| compound | symmetry | method | result |
|---|---|---|---|
| Al4Pd4Sr3 | Immm | DFT-r2SCAN | Pd 4d electron count per atom (filled states) 9.5; centroid of the occupied Pd 4d PDOS (E_F = 0) -3.11 eV; Al 3p electron count per atom (filled states) 2.3; centroid of the occupied Al 3p PDOS (E_F = 0) -2.45 eV |
| C12H12BIN8Pb | P-1 | r2SCAN+rVV10 | Pb 6s electron count per atom (filled states) 1.9; centroid of the occupied Pb 6s PDOS (E_VBM = 0) -5.99 eV; Pb 6p electron count per atom (filled states) 1.3; centroid of the occupied Pb 6p PDOS (E_VBM = 0) -2.95 eV; B 2p electron count per atom (filled states) 1.5; centroid of the occupied B 2p PDOS (E_VBM = 0) -7.29 eV |
| Mo4WSi3 | I4/mcm | DFT-r2SCAN | W 5d electron count per atom (filled states) 5.1; centroid of the occupied W 5d PDOS (E_F = 0) -3.51 eV; Mo 4d electron count per atom (filled states) 5.4; centroid of the occupied Mo 4d PDOS (E_F = 0) -3.07 eV; Si 3p electron count per atom (filled states) 2.7; centroid of the occupied Si 3p PDOS (E_F = 0) -4.59 eV |
| Ga4Nb5 | P6_3/mcm | DFT-r2SCAN | Nb 4d electron count per atom (filled states) 4.3; centroid of the occupied Nb 4d PDOS (E_F = 0) -2.10 eV; Ga 4s electron count per atom (filled states) 1.0; centroid of the occupied Ga 4s PDOS (E_F = 0) -6.90 eV; Ga 4p electron count per atom (filled states) 2.2; centroid of the occupied Ga 4p PDOS (E_F = 0) -2.78 eV |